Within rev-vdW-DF2, a sheet of 2H-MoTe2 (P63/mmc) (1 layer) (remark: doubtful) is found to have a hole mass (harmonic mean over directions) of 0.704 m_e. A V_B⁰ center (site 2 of 2) in FeNiB2 (P21/m) (32-atom cell, from the pure elements) was studied in PBEsol, where its defect formation energy equals 1.5 eV. An atomically thin sheet of InGaS2 (R3m) (2 layers) was studied in HSE06@PBE (remark: doubtful), where its ionization energy equals 6.8 eV. Within HSE06@PBE, BiSb5Te6 (P3m1) (remark: doubtful: the step to a band edge, which was taken from another method's bands, may not hold here) is found to have a calculated gap between filled and empty levels of 0.064 eV.